First-principles data

anatase TiO₂ co-doped with 4 Sc and 4 Sb on Ti sites per 8 formula units, lowest-energy config. found, stress = 0, SG I4̄m2, ideal anatase axes, a ≤ b; DFT-PBEsol (remark: the same calculation in r2SCAN+rVV10 missed its lab check); frequency of the a-polarised soft phonon 272 cm^-1; soft-mode wavenumber along b 272 cm^-1; ω_soft (E ∥ c) 360 cm^-1; relative weight of the soft mode in the phonon part of the permittivity (E ∥ a) 0.36; soft-mode fraction of the ionic dielectric constant along b 0.36; relative weight of the soft mode in the phonon part of the permittivity (E ∥ c) 0.12
MeOH adsorbed on GaN(0001), with OH on three in four of the top Ga atoms and H2O on the rest, non-dissociative adsorption, θ = 0.95 nm⁻²; r2SCAN+rVV10 (remark: the slab has an unscreened polarization field; the surface is metastable, as it has a lower form); Bader net charge on the adsorbed molecule or its fragments 0.00 e; adsorption-induced vacuum level shift -0.37 eV
the reaction CoH(PF3)4* → CoH(PF3)3* + PF3* on Al/Co-terminated CoAl(110); harmonic transition-state theory on optB88-vdW//rev-vdW-DF2 (remark: the same calculation in rev-vdW-DF2 missed its lab check on barriers; only an estimate, as no saddle converged; a reactant or product has no intact minimum; further bonds break past the saddle); log10(kf/s⁻¹) at 200 °C 1.0; log10(kf/s⁻¹) at 300 °C 3.1; log10(kf/s⁻¹) at 400 °C 4.6; log10 of the reactive sticking coefficient at 300 °C -8.6
transformation of Si(NH₂)₂(NHSiH₃)₂ plus H₃PO₄ into NH₃ plus Si(NH₂)(NHSiH₃)₂(OP(O)(OH)₂) under aqueous conditions, undissociated species, c = 1 mol/L, pure H2O as implicit solvent only; DLPNO-CCSD(T)/CBS//B3LYP-D4 plus ωB97M-V/SMD solvation (remark: checked against only a few measurements); reaction free energy at 25 °C -70.6 kJ mol⁻¹
low-density a-InGaZnO₄ model with ρ = 4.75 g·cm⁻³, Ga atom (bonded to 4 O; 3.64 Å from the defect) at an O vacancy holding one H (charge -1; as H on metal; the missing O was bonded to 2 In and 1 Zn; nearest metals In at 2.1 Å, In at 2.1 Å, Zn at 2.2 Å, Zn at 2.7 Å and Zn at 3.6 Å); HSE06 on r2SCAN geometries (remark: such values missed their lab check; a learned potential made the glass; metals trap two of the electrons, and in HSE06 such forms are almost never as stable as charge +1); quadrupole interaction constant C_Q of the ⁷¹Ga nucleus 16.9 MHz
gas-phase EI fragmentation TaO₂(OH) + e⁻ → [TaO(OH)]⁺ + O + 2e⁻; B2GP-PLYP-D3(BJ)//ωB97X-D3(BJ) (remark: not checked against measurements); thermodynamic threshold energy at 0 K 14.24 eV
gaseous Mo(OEt), name: ethoxomolybdenum; binary-encounter-Bethe (BEB) theory on Hartree-Fock orbitals with an ωB97M-V threshold (remark: not checked against measurements; Hartree-Fock's electronic state may differ from DFT's); Maxwell-averaged electron ionisation rate coefficient ⟨σv⟩ at Te = 2 eV 8.2e-16 m³/s; Maxwell-averaged electron ionisation rate coefficient ⟨σv⟩ at Te = 3 eV 4.5e-15 m³/s; Maxwell-averaged electron ionisation rate coefficient ⟨σv⟩ at Te = 5 eV 2.2e-14 m³/s; Maxwell-averaged electron ionisation rate coefficient ⟨σv⟩ at Te = 10 eV 9.8e-14 m³/s
gas-phase reaction cyclo[CH(CH3)CH2CH2CH2CH2CH2] → cyclo[CH2CH2CH2CH2CH2CH] + CH3; ωB97M-V//PBE0-D3(BJ); ΔHr(T = 298 K) 373.7 kJ mol⁻¹
pair of neutral Cr and Os atoms in vacuum, lowest-lying state found, measured from the free-atom dissociation limit; scalar-relativistic ωB97M-V (remark: not checked against measurements); interaction energy ΔE_int at 0.7 Å 687.5 eV; interaction energy ΔE_int at 0.8 Å 384.8 eV; interaction energy ΔE_int at 0.9 Å 221.0 eV
CH₃CH₂CH₂* → CH₃CH₂CH* + H* on Ir(111); harmonic transition-state theory on RPBE//rev-vdW-DF2; log10(kf/s⁻¹) at 200 °C 10.5; log10(kf/s⁻¹) at 300 °C 11.0; log10(kf/s⁻¹) at 400 °C 11.3; log10(k_rev/s⁻¹) at 300 °C, per site at unit coverages 9.0
SiOCH model surface of methylated a-SiO₂ (2.8 Si-CH₃/nm², 1.4 OH/nm²), tricarbonyl(trimethylenemethane)ruthenium adsorbed on a full inhibitor layer of bis(dimethylamino)dimethylsilane (bound by SiMe2(NMe2)2 + H* → SiC4H12N* + C2H7N; 0.7 per nm²), in-plane cell area 1.45 nm²; transition-state theory on HSE06-D3(BJ)//r2SCAN+rVV10 (remark: not checked against measurements; one patch of a glass that a learned potential made; the slab may have a lower form; with estimated vibrations); Arrhenius desorption activation energy of the intact molecule at 250 °C 0.56 eV; log10(k_des/s⁻¹) for molecular desorption at 150 °C 10.9; log10(k_des/s⁻¹) for molecular desorption at 250 °C 12.2; log10(k_des/s⁻¹) for molecular desorption at 350 °C 13.0
bare RuAl (110) substrate, Si atom (in C5H16NSi2; bonded to N and 3 C) of reacted SiMe3(NHSiMe3) (split into C5H16NSi2 (on Ru) and CH3 (on Ru)), areal coverage of 1.00 per square nanometer; RPBE ΔSCF on r2SCAN+rVV10 geometries (remark: not checked against measurements; other products may be lower); core-level Si 2p3/2 binding-energy shift (relative to Si bonded to N and 3 C in gaseous SiMe3(NHSiMe3), after adding the adsorbate-free surface's work function) -0.43 eV
amorphous HfSiO4, one He atom, at one cell's bottleneck, in a ring of 3 Hf, 4 Si and 7 O atoms, centred 1.92 Å from the nearest atom of the undisturbed glass, closest contact He to O 2.16 Å; r2SCAN+rVV10 (remark: a learned potential made the glass); hop distance over the barrier 4.6 angstrom; maximum host-atom displacement between the endpoints of the migration step 0.1 angstrom; ETS − E(shallower site) for that single hop at coarser settings 0.61 eV; diffusion barrier of that individual hop from its more stable site, with coarser settings 0.75 eV
wurtzite AlN co-doped with In (4.17% of cation sites) and La (4.17% of cation sites), σ = 0, single SQS configuration, Al₄₄In₂La₂N₄₈; r2SCAN+rVV10; mean in-plane Born effective charge of N (plane normal to c) -2.62 e; mean Z*∥(N), parallel to c -2.76 e
perovskite cell of 8 SrTiO₃ units with co-substitution of 1 Ti by Nb and 1 O by N, most stable configuration found, fully relaxed, P1 symmetry, pseudocubic a ≤ b ≤ c; DFT (LDA) (remark: the same calculation in PBEsol on the r2SCAN+rVV10 structure missed its lab check); a-axis high-frequency permittivity ε∞ 6.27; ion-clamped dielectric constant along b 6.28; optical-frequency dielectric constant for E ∥ c 6.57
amorphous In-Ga-Zn oxide (In:Ga:Zn = 1:3:6), Ga atom (neighbours O at 1.80, 1.81 and 1.87 Å; H at 1.65 Å; nearest metal Zn at 2.64 Å; 1.65 Å from the defect) at an O vacancy holding one H (charge +1; as H on metal; the missing O was bonded to 2 Ga and 2 Zn; nearest metals Ga at 1.9 Å, Zn at 2.1 Å, Zn at 2.5 Å, Ga at 3.0 Å and Zn at 3.1 Å); r2SCAN ΔSCF (remark: not checked against measurements; a learned potential made the glass; without the cell's charged background, about 0.2 eV higher per unit of positive charge); Ga 2p core-level shift (CLS) from the mean Ga binding energy in the pristine film -0.19 eV
silicon, Te–vacancy pair, charge -1, spin 1/2, about Cs symmetry, nucleus: Te with 3 Si at 2.62 to 2.64 Å, part of the defect, 3.32 Å from the atom with the most spin; hybrid DFT (HSE06) (remark: the isotropic part lacks core polarization; in a test radical the isotropic part was over 25% off the all-electron value); isotropic ¹²⁵Te hyperfine coupling a 84.1 MHz; axial ¹²⁵Te hyperfine coupling b (A∥ = a + 2b) 8.28 MHz
gas-phase ion-pair formation e⁻ + Ni(CO)2(thf) → Ni(CO)2⁻ + THF⁺ + e⁻, thf: tetrahydrofuran; r2SCAN-D4//ωB97X-D3(BJ) (remark: not checked against measurements; the double hybrid and the other functionals disagree); thermodynamic threshold energy at 0 K 9.09 eV
C₂H₂* → CHC* + H* on Rh(111); harmonic transition-state theory on rev-vdW-DF2 (remark: this method missed its lab check on barriers); log10(kf/s⁻¹) at 200 °C 4.6; log10(kf/s⁻¹) at 300 °C 6.2; log10(kf/s⁻¹) at 400 °C 7.3; log10(k_rev/s⁻¹) at 300 °C, per site at unit coverages 7.3; log10 of the reactive sticking coefficient at 300 °C 0.0
gas-phase reaction Hf(CH3O)(MeCp)2(CH3) + cyclo[NHSiH2NHSiH2] → Hf(cyclo[NSiH2NHSiH2])(MeCp)2(CH3) + CH3OH, second reactant: a molecular model of a silazane ring of two Si; surface modeled: silicon nitride; ωB97M-V//ωB97X-D3(BJ) (remark: not checked against measurements; a structure keeps a stray imaginary mode); ΔHr(T = 298 K) 32.8 kJ mol⁻¹; reaction Gibbs energy ΔrG at 100 °C and 1 bar 40.8 kJ mol⁻¹; reaction Gibbs energy ΔrG at 200 °C and 1 bar 43.1 kJ mol⁻¹; reaction Gibbs energy ΔrG at 300 °C and 1 bar 45.5 kJ mol⁻¹; reaction Gibbs energy ΔrG at 400 °C and 1 bar 48.0 kJ mol⁻¹
gas-phase dissociative electron attachment e⁻ + TiCl2(NEt2) → TiCl(NEt2) + Cl⁻; r2SCAN-D4//ωB97X-D3(BJ) (remark: not checked against measurements); thermodynamic threshold energy at 0 K 1.34 eV
Pt(MeCp)Me3 adsorbed on β-Si3N4(0001) with 6.0 NH2 and 6.0 NH per nm², non-dissociative adsorption, θ = 0.67 nm⁻²; r2SCAN+rVV10 (remark: not checked against measurements); adsorption energy (negative if bound) -0.63 eV
titanium monosilicide (Pnma), interstitial P atom; r2SCAN + defect scattering theory (remark: not checked against measurements; only the initial slope, as a whole at.% may add far less); direction-averaged residual resistivity per atomic percent in the dilute limit 108 μΩ cm per at.%; dilute-limit defect resistivity per at.% for current along a 110 μΩ cm per at.%; Δρ0,b/c in the dilute limit 112 μΩ cm per at.%; specific residual resistivity along the c axis (dilute limit) 102 μΩ cm per at.%
single Cu atom on freestanding pristine monolayer 1H-MoTe₂; RPBE on r2SCAN+rVV10 geometries (remark: not checked against measurements); penetration barrier through the sheet from the most stable site 0.79 eV